Simulation summary

Q: What does RPBE//r²SCAN+rVV10 give for a neutral Sn atom on In's site in bare InAs(110) surface (1.57 nm² cell) (remark: r2SCAN+rVV10 missed its lab check; may include the trapping of the dopant's carrier)?
A: The surface segregation energy referenced to layer 6, negative if favored is -0.37 eV, the 6th-to-2nd-layer segregation energy, negative when segregation is favoured is 0.01 eV, the energy change on moving the atom from the sixth layer to the third layer is -0.05 eV and the fourth-layer segregation energy, referenced to the sixth layer, negative if favourable is -0.01 eV.

Q: What does r²SCAN+rVV10 give for the reaction Se-Se + H2 → Se-H + H-Se of one molecule with one Se-Se bond in amorphous GeSe$_{2}$ network (at one 2.35 Å bond picked as typical, with the attacked Se bonded to 1 Se and 1 Ge, and the leaving Se to 1 Se and 1 Ge at an angle of 94° to the bond) (remark: a learned potential made the glass; other bonds change too)?
A: The zero-point correction to E$_{TS}$, with the free gas and the empty glass as reference is 0.08 eV.

Q: What does ωB97M-V/SMD//B3LYP-D4 give for Ga–O bond cleavage in the gallium silicate cluster model Ga(OH)$_{2}$(H$_{2}$O)–OSi(OH)$_{3}$ by aqueous H$_{2}$O$_{2}$ with the reagent's O–O bond left intact (3 further explicit waters, etchant at 1 mol/L, a path on which the metal first binds the new group) (remark: this method missed its lab check; the metal has fewer neighbors than in many solids, so may react far more easily than its film; the metal may hold too few waters; ωB97M-V's barriers on metals are below measured ones; forms with a further bridge, which can be much lower, were left out)?
A: The gas-phase electronic component of the free-energy barrier at 25 °C is 51.1 kJ mol⁻¹, the contribution of implicit solvation to the free energy of activation at 25 °C is -6.2 kJ mol⁻¹, the ZPE contribution to ΔG‡ at 25 °C is -1.0 kJ mol⁻¹, the thermal enthalpy contribution to the Gibbs free energy of activation at 25 °C is -1.9 kJ mol⁻¹ and the entropic barrier −TΔS‡ at 25 °C is 3.8 kJ mol⁻¹.

Task: estimate the r2SCAN result for a Zn atom (bonded to 5 O; 3.85 Å from the defect) at an O vacancy with one H 2.6 Å away (charge -1; as H on metal; the missing O was bonded to 1 Ga and 2 Zn; the metals nearest to the vacant site are Zn at 1.4 Å, Zn at 1.5 Å, Zn at 1.8 Å, Ga at 2.5 Å and Zn at 2.9 Å) in amorphous Ga-Zn oxide (Ga:Zn = 1:5) (remark: not checked against measurements; a learned potential made the glass; it may ionize in a larger cell; metals trap two of the electrons, and in HSE06 such forms are almost never as stable as charge +1; without the cell's charged background, about 0.2 eV higher per unit of positive charge; with the core hole its sign may differ).
Answer: initial-state ΔBE(Zn 1s) vs. the Zn mean in the defect-free film -0.12 eV and Zn 1s binding energy shift without final-state effects, relative to the same atom in the absence of the defect -0.17 eV

Task: estimate the r²SCAN ΔSCF on HSE06 geometries result for a Si atom (bonded to 4 O at 1.61 to 1.62 Å; 2.6 Å from the defect's centre; 2.7 Å into the amorphous SiO2 from the Si/SiO2 interface at the channel's lower face) at an O vacancy (charge 0; 2.5 Å into the amorphous SiO2 from the Si/SiO2 interface at the channel's lower face) in a stack of HfO2/SiO2 on Si(001) (remark: atoms' shifts narrowly missed their lab check; one small model of the interface; atoms move off their sites; the frozen core made Si's shifts 12% too large in test molecules).
Answer: Si 2p binding energy shift with respect to the same atom without the defect -0.38 eV

Task: estimate the transition-state theory with Eckart tunneling on PW6B95-D3(BJ)//ωB97X-D3(BJ) result for the protonolysis reaction Ta(CH$_{3}$)$_{3}$Cl$_{2}$(g) + CH$_{3}$SH(g) → Ta(CH$_{3}$S)(CH$_{3}$)$_{3}$Cl(g) + HCl(g) (remark: the same calculation in ωB97M-V missed its lab check on rates).
Answer: log10 k at 100 °C (high-pressure limit, k in cm³ molecule⁻¹ s⁻¹) -25.5, log10 k at 200 °C (high-pressure limit, k in cm³ molecule⁻¹ s⁻¹) -23.0, log10 k at 300 °C (high-pressure limit, k in cm³ molecule⁻¹ s⁻¹) -21.4 and log10 k at 400 °C (high-pressure limit, k in cm³ molecule⁻¹ s⁻¹) -20.2

Task: estimate the HSE06-D3(BJ)//r²SCAN+rVV10 result for the reaction Ga(py)* + 3 F* → Ga vacancy + GaF3(py)(g) (py = pyridine) at a top Ga atom (originally bonded to 5 F) on GaF3(01-12) at its fivefold site (2.01 nm² cell) (remark: not checked against measurements).
Answer: energy required for desorption of the etch product 4.59 eV

Task: estimate the rev-vdW-DF2 result for CH$_{3}$CH$_{2}$I adsorbed on Ru(0001) already carrying 9.8 O adatoms per square nanometre (1.02 nm² cell).
Answer: minimum bond length from adsorbed-species iodine to surface ruthenium 2.77 Å, maximum C-H bond length within the adsorbate 1.10 Å, d(C–C) in the adsorbate 1.51 Å and adsorbate C–I bond length 2.21 Å

Q: What does RPBE//r²SCAN+rVV10 give for the ligand transfer F* + BCl3 → Cl* + BFCl2, which hands Cl to a top Y atom (originally bonded to 8 F) on YF3(010) (1.66 nm² cell) (remark: not checked against measurements)?
A: The energy of the lowest-energy bound state located relative to the separated reactants is -0.09 eV and the reaction energy from the deepest bound state found to the separated products is -0.15 eV.

Q: What does rev-vdW-DF2 give for the reaction RuCl2(CO)3* + AlCl2* → RuCl(CO)3* + AlCl3* on the Al/Ru-terminated RuAl(110) surface (remark: this method missed its lab check; the saddle has no imaginary mode on a rigid slab)?
A: The E$_{a}$ relative to separately adsorbed reactants is 0.30 eV.

Q: What does ωB97M-V/SMD//B3LYP-D4 give for the first transition state in the aqueous cleavage of the Si-H bond of Si(OH)3-H by acid hydrolysis with H3O⁺ (3 further explicit waters, etchant at 1 mol/L, associative path; at this point: Si-O forms and H transfer)?
A: The WBI(Si–H_leaving) is 0.85, the central Si atomic charge (IAO) is 1.68 e, the intrinsic atomic orbital (IAO) charge of the departing hydrogen is -0.20 e and the WBI(Si–O, forming) is 0.10.

Q: What does harmonic transition-state theory on r²SCAN+rVV10//rev-vdW-DF2 give for the surface step H$_{2}$O* + Cl* → HCl* + OH* on an Rh(211) slab carrying 5.6 preadsorbed Cl atoms per nm² (1.07 nm² cell) (remark: the same calculation in rev-vdW-DF2 missed its lab check on clean surfaces' barriers; the slab's lower magnetic state isn't used)?
A: The lg(k$_{f}$/s⁻¹) at 200 °C, site-normalised, unit coverages is -3.4, the lg(k$_{f}$/s⁻¹) at 300 °C, site-normalised, unit coverages is -0.6, the lg(k$_{f}$/s⁻¹) at 400 °C, site-normalised, unit coverages is 1.3 and the log10 k$_{b}$ (s⁻¹ per site, unit coverages) at 300 °C is 8.4.

Task: estimate the optB88-vdW//rev-vdW-DF2 result for Al(CH$_{3}$)Cl$_{2}$* dissociating to Al(CH$_{3}$)Cl* + Cl* on Al/Cu-terminated η2-CuAl(001) (b < c < a) (remark: this method puts whole depositions too far uphill).
Answer: Δ$_{r}$E for separately adsorbed species 0.18 eV

Q: What does LC-ωPBE-D3(BJ)/SMD//B3LYP-D4 give for the aqueous reaction SiHF3 + HOCl → HCl + SiF3(OH) (undissociated molecules at 1 mol/L in pure water, no explicit solvent) (remark: checked against only a few measurements)?
A: The free-energy change ΔG from reactants to products at 25 °C is -362.1 kJ mol⁻¹.

Task: estimate the r²SCAN + T-matrix result for Ge on Al's site in AlSb (F-43m) (charge -1, Ge relaxed off the site, like an interstitial beside a vacancy) (remark: not checked against measurements; the defect's scattering is probably a little low; a charged defect's resonance can depend on the cell's size).
Answer: lowest phonon resonance frequency (sharp or broad resonance) in the scattering phase shifts 1.5 THz

Q: What does LC-ωPBE-D3(BJ)/SMD//B3LYP-D4 give for the Si–Si bond-breaking reaction of NH$_{4}$⁺/F⁻ with SiH(SiH$_{3}$)(OH)-SiH$_{3}$, a cluster model for silicon, in water (3 further explicit waters, etchant at 1 mol/L, its parts already together, associative path) (remark: this method missed its lab check; the change with temperature is unreliable)?
A: The base-10 logarithm of the per-bond Eyring rate in s⁻¹ at 80 °C and a pre-associated etchant concentration of 1 mol L⁻¹ is -0.3.